According to HSE06 on r2SCAN geometries, an In atom (neighbours O at 2.05, 2.15 and 2.30 Å; nearest metal Ga at 3.18 Å; 3.12 Å from the defect) with the most spin in its sphere at an O vacancy holding one H (charge 0; as H on metal; the missing O was bonded to 3 In and 1 Ga; nearest metals Ga at 2.1 Å, In at 2.5 Å, In at 2.7 Å, In at 3.2 Å and In at 3.2 Å) in amorphous In-Ga oxide (In:Ga = 1:1) (remark: not checked against measurements; a learned potential made the glass; this method's Ga and In couplings were 30 to 70% too small in two measured radicals; the isotropic part lacks core polarization; this form is never the stable one in HSE06) has an A$_{iso}$(¹¹⁵In) of 7150 MHz, a ¹¹⁵In A-tensor principal value (smallest by absolute value) of 7045 MHz, an intermediate-magnitude principal value of the ¹¹⁵In hyperfine tensor of 7046 MHz and a ¹¹⁵In hyperfine coupling tensor principal component (largest in magnitude) of 7358 MHz.
At the GGA-PBEsol level, a single bismuth adatom at a close-packed step of Ag(100) shows an E(step foot) − E(terrace) of -0.240 eV.
At the RPBE on r2SCAN+rVV10 geometries level, an orthorhombic (Pca2_1) Hf$_{0.5}$Zr$_{0.5}$O$_2$(001) ferroelectric capacitor with Mo(110) electrodes at zero bias (8 cation planes thick, ordered alloy, bcc Mo strained to fit the film, single domain, polarization counted from cubic fluorite, with Sn in place of all the outermost cations at its top interface, polarized away from the top interface) (remark: the same calculation in HSE06 missed its lab check; an interface reacted) shows an electron SBH at the interface on the tail side of the polarization vector of 2.18 eV, an electron Schottky barrier height with polarization pointing toward the interface of 1.33 eV, a hole injection barrier at the electrode from which the polarization points away of 1.96 eV and a hole injection barrier at the electrode to which the polarization points of 2.80 eV.
At the CCSD(T)//ωB97X-D3(BJ) level, the gas-phase dissociation VH(vinyl)3 → V(vinyl)3 + H (remark: not checked against measurements; some of this molecule's thresholds have a large triples correction) shows a dissociation energy at 0 K of 2.11 eV.
At the LAK + Landauer transport level, Al-for-Si substitution at the (111) twin boundary of MnP-structure NiSi (2.63 solute atoms per nm²) (remark: the same calculation in r2SCAN missed its lab check on pure metals' clean boundaries; the solute hardly binds there; the solute's site lies off the boundary plane; may not be converged) shows an increase in resistance-area product over the clean boundary of 0 fΩ m², an ASR (area-specific resistance) of 1.63 fΩ m², an average reflection probability R of 49.7 % and a Landauer conductance per unit area of 0.3055 ×10¹⁵ S/m².
At the r2SCAN on a learned potential's geometries level, an added nitrogen atom in amorphous Ta$_{50}$Si$_{20}$N$_{30}$ (mean over cells) (remark: a learned potential made the glass; too high, as those sites weren't relaxed in DFT) shows a median of the other sites' energies referenced to the most stable site of 2.18 eV.
At the ωB97X-D3(BJ) level, the protolysis reaction GaF$_3$(g) + (CH$_3$)$_3$CNH$_2$(g) → Ga((CH$_3$)$_3$CNH)F$_2$(g) + HF(g) shows an interatomic distance R(Ga-N) of the newly created bond in the first product of 1.79 Å, a first-product Mayer bond order for the newly created Ga–N bond of 1.25, a q_Ga (Hirshfeld, product 1) of 0.69 e, a H-F distance (new bond, second product) of 0.93 Å and a Mayer bond index for the H-F bond formed in the second product of 0.97.
At the DD-r2SCAN level, cadmium-site rhenium (Re$_{\mathrm{Cd}}$) in zinc-blende CdTe (net spin 0 μB at charge +1 and 1 μB at charge 0, in a metastable form at charge 0) (remark: a lower electronic state was found) shows a mass-weighted displacement ΔQ between charge states +1 and 0 of 4.50 amu^½ Å and a largest atomic displacement between the +1 and 0 charge states of 0.19 Å.